| crystal | symmetry | functional | vibrational Helmholtz free energy at 50 K [meV/atom] | vibrational Helmholtz free energy at 100 K [meV/atom] | vibrational Helmholtz free energy at 200 K [meV/atom] | vibrational Helmholtz free energy at 298 K [meV/atom] | vibrational Helmholtz free energy at 600 K [meV/atom] | vibrational Helmholtz free energy at 1000 K [meV/atom] |
|---|---|---|---|---|---|---|---|---|
| O$_9$S$_2$Sb$_2$ | P4$_1$2$_1$2 | r²SCAN | 85 | 82 | 70 | 51 | -38 | -209 |